NbAu in #129 by DFT (r2SCAN) => density 13.54 g/cc, decomposition energy ΔE_d (compound minus competing phases) 63 meV atom⁻¹, cohesive energy 5.05 eV per atom, electronic DOS g(E_F) 0.75 per eV per atom
Li2HgBi in F-43m by r2SCAN+rVV10 => density 7.83 g/cc, decomposition energy ΔE_d (compound minus competing phases) 185 meV atom⁻¹, cohesive energy 1.87 eV per atom, electronic DOS g(E_F) 0.65 per eV per atom
Sr4MnTiO8 in #65 by r2SCAN+U => density 5.23 g/cc, decomposition energy ΔE_d (compound minus competing phases) -11 meV atom⁻¹
Nd3Ga5SiO14 in #143 by DFT (r2SCAN) => density 6.02 g/cc, decomposition energy ΔE_d (compound minus competing phases) 22 meV atom⁻¹; vs experimental value: Nd3Ga5SiO14 (Ca3Ga2Ge4O14 type, P321): density 6.0127 g/cm³ (single crystal, calculated from X-ray cell, X-ray single-crystal diffraction)
As4O5Cl2 in #14 by r2SCAN+rVV10 => density 3.49 g/cc, decomposition energy ΔE_d (compound minus competing phases) 44 meV atom⁻¹, cohesive energy 3.81 eV per atom
ZrSnO3 in R-3c by DFT (r2SCAN) => density 6.18 g/cc, cohesive energy 6.03 eV per atom
TaNb3Te8 in #10 by vdW-DF3-opt2 => density 7.74 g/cc, decomposition energy ΔE_d (compound minus competing phases) 43 meV atom⁻¹, electronic DOS g(E_F) 0.46 per eV per atom
Dy2O2Te in #139 by hybrid DFT (HSE06) => density 8.46 g/cc, decomposition energy ΔE_d (compound minus competing phases) 11 meV atom⁻¹